Simulation summary

Calculations on the complex formed by substitutional scandium on the hafnium site and an oxygen monovacancy (ScHf–VO) in monoclinic HfO₂ [P2₁/c, no. 14] (on the O site with 3 Hf neighbours at a mean 2.08 Å, net spin 1 μB at charge +2 and 0 μB at charge +1) with hybrid DFT (HSE06) (remark: the host also self-traps holes; such energies were too low in their lab check) yield an optical ionization energy (vertical) for hole detrapping from charge +2 of 1.71 eV.